Computed values

Task: estimate the r2SCAN ΔSCF on r2SCAN+rVV10 geometries result for an F atom (bonded to Si) of intact adsorbed SiF4 on bare m-HfO2(001) surface (coverage 0.95 per nm²) (remark: its lab check passed, but had no case like this; the surface is metastable, as it has a lower form; at best metastable, as a reacted form is lower; a bond of the surface opens).
Answer: core-level F 1s binding energy (from the vacuum level of the adsorbate-free surface, calibrated to one measured line) 692.81 eV

Q: What does HSE06 on r2SCAN geometries give for an O atom (bonded to 4 In at 2.16 to 2.24 Å) in amorphous InGaZnO_x (In/Ga/Zn molar ratio 5/1/6) (defect-free, quenched sample 6) (remark: such values missed their lab check; a learned potential made the glass)?
A: The quadrupole coupling C_Q of ¹⁷O is -1.64 MHz.

Task: estimate the rev-vdW-DF2 result for the band of the O-H stretch of weakly hydrogen-bonded OH bonded to Si (the higher in wavenumber of 2 such; 2 modes per cell) at the reacting site before the step O-SiMe3* + AlCl3 → O-AlCl2* + SiMe3Cl (earlier: SiMe3(NMe2) binds at O-H and loses NMe2 as HNMe2) on α-cristobalite SiO2(101) slab bearing 4.9 single silanols (≡Si-OH) per square nanometer of surface (1.6 nm² cell) (remark: such values missed their lab check in r2SCAN+rVV10).
Answer: harmonic wavenumber (intensity-weighted mean) 3608 cm-1

Task: estimate the transition-state theory on RPBE with PBEsol's prefactor result for a single Zn adatom at a B step (with a triangular microfacet) of Ti(0001) (remark: the same calculation in r2SCAN+rVV10 missed its lab check on barriers).
Answer: rate per path of hopping along the step's foot (25 °C) 1.8e+07 s⁻¹, rate per path of hopping along the step's foot (100 °C) 1.9e+08 s⁻¹, rate per path of hopping along the step's foot (250 °C) 2.7e+09 s⁻¹ and rate per path of hopping along the step's foot (400 °C) 1.2e+10 s⁻¹

Task: estimate the r2SCAN meta-GGA result for a Ga vacancy near the interface of Si3N4 on the polar faces of Al0.25Ga0.75N (3.2 Å into the Al0.25Ga0.75N from interface 1, the metal face, (0001), of Al0.25Ga0.75N against Si3N4, at a site bonded to 4 N) (remark: one site in one model; the defect moves or rebonds away from this site; includes a wider rearrangement of the stack; a broken-symmetry spin state; the same calculation in HSE06 missed its lab check).
Answer: effective correlation energy U (charge +2) -0.10 eV and effective correlation energy U (charge +1) -0.58 eV

Task: estimate the RPBE on rescaled r2SCAN geometries result for a free-standing 1.02 nm diameter [010] nanowire of TiSi [Pnma] (20 atoms per repeat, as Ti10Si10).
Answer: largest atomic magnetic moment 0.84 μB, lowest atomic magnetic moment (negative if opposed to the largest) -0.70 μB and net sum of the atomic magnetic moments (per 20-atom cell) 0.07 μB

Q: What does r2SCAN+rVV10 give for a Ta atom (in F5Ta; bonded to 5 F, and to Cl of the surface) of reacted TaF5 (turned into ClF5Ta (with Cl from the slab, on Si)) on Cl-covered Si(100)-p(2×1) with all dimers doubly occupied (one Cl per dimer Si) (coverage 0.85 per nm²) (remark: other products may be lower)?
A: The shortest bond length Ta-F is 1.83 Å, the longest bond length Ta-F is 2.31 Å, the bond length Ta-Cl (to the surface) is 2.32 Å and the height above the adsorbate-free surface's top heavy atom is 1.8 Å.

Q: What does r2SCAN+rVV10 give for the etch step (*As)2(*Br)2InBr → the surface without it + InBr3(g) (InBr3 leaving; once the site has reacted with 3 Br2) on bare In0.5Ga0.5As(110) surface (1.46 nm² cell) (remark: not checked against measurements; the alloy is an ordered stand-in; the products lie above the transition state; the saddle covers only part of the step)?
A: The activation barrier is 0.70 eV and the overall barrier (largest rise from any state to a later one, desorption included) is 1.53 eV.

Task: estimate the ωB97M-V//ωB97X-D3(BJ) result for the reactant adduct in the vapor-phase protolysis step WO(CH3O)2F2 + CH3OH → WO(CH3O)3F + HF (singlet) (remark: not checked against measurements).
Answer: enthalpy at 298 K relative to the separated reactants -71.5 kJ/mol

Q: What does r2SCAN+rVV10 give for tetragonal (P42/nmc) HfO2 co-doped with 9.38 at.% Ga and 9.38 at.% V (cation basis) (stress-free, one quasi-random Hf26Ga3V3O64 cell) (remark: the tetragonal cell is distorted, and is tetragonal only on average)?
A: The mean Bader charge of Ga is 2.00 e, the mean Bader charge of Hf is 2.73 e, the mean Bader charge of V is 2.36 e and the mean Bader charge of O is -1.31 e.

Q: What does optB86b-vdW on r2SCAN geometries give for vacancy-assisted iridium migration in ZrSi2 [Cmcm] (on Si's site, paired with a vacancy of Si, axes c < a < b, rich limits set by the pure elements or spontaneous vacancies, ignoring other compounds) (remark: the same calculation in r2SCAN missed its lab check; diffusion in real samples may be far faster)?
A: The activation energy of diffusion with equilibrium vacancies (Zr-rich) is 1.74 eV and the activation energy of diffusion with equilibrium vacancies (Si-rich) is 2.75 eV.

Q: What does r2SCAN meta-GGA give for GaSb [F-43m] (under a constant hydrostatic tension of 2 GPa, in shear on (111) along [11-2], other stresses relaxed, stress and strain counted from the hydrostatic state)?
A: The strain normal to the plane (at 21% shear strain) is 0.4 %, the strain normal to the plane (at 24.5% shear strain) is 0.3 %, the strain normal to the plane (at 28% shear strain) is 0.1 %, the strain normal to the plane (at 31.5% shear strain) is -0.2 %, the strain normal to the plane (at 35% shear strain) is -0.5 % and the strain normal to the plane (at 38.5% shear strain) is -1.0 %.

Q: What does HSE06 hybrid DFT give for Be on C's site next to N on C's site in C [Fd-3m] (charge 0, spin 1/2, about Cs symmetry, nucleus: C with 4 C at 1.53 to 1.55 Å, 2.41 Å from the atom with the most spin)?
A: The isotropic ¹³C hyperfine coupling a is 18.3 MHz, the axial ¹³C hyperfine coupling b (A∥ = a + 2b) is 4.88 MHz, the net spin on the atom (in its Voronoi cell) is 0.034 electrons, the net s spin on the atom (in its PAW sphere) is 0.003 electrons and the net p spin on the atom (in its PAW sphere) is 0.025 electrons.

Task: estimate the LAK on r2SCAN geometries result for crystalline GaAlAs2 (P-4m2) with 6.8×10²⁰ cm⁻³ of Cd impurities at 6.25% Ga-site occupancy (ordered alloy, periodic array of neutral dopants, at the undoped r2SCAN lattice, no spin-orbit coupling) (remark: the same calculation in HSE06 missed its lab check).
Answer: calculated change in the band gap on doping (between the host-like band edges) -0.063 eV

Task: estimate the r2SCAN on HSE06 geometries result for zinc on the gallium site paired with indium-site hafnium in InGaZnO4 [P2/m] (Ga and Zn ordered in rows, charge +1, spin 1/2, on the In site with 6 O at a mean 2.19 Å, about Cs symmetry, nucleus: Ga with 5 O at 1.88 to 1.99 Å, 1.94 Å from the atom with the most spin).
Answer: quadrupole coupling eQVzz/h of ⁶⁹Ga 20.3 MHz and net spin on the atom (in its Voronoi cell) -0.010 electrons

Q: What does DD-r2SCAN give for Mg on Hf's site next to interstitial H in HfZrO4 [Pc] (net spin 1 μB at charge +2 and 0 μB at charge +1, in a metastable form at charge +1) (remark: from an extrapolated curve; such values missed their lab check)?
A: The relaxation energy (charge +2, from the geometry of charge +1) is 1.32 eV and the Huang Rhys factor (charge +2, from the geometry of charge +1) is 37.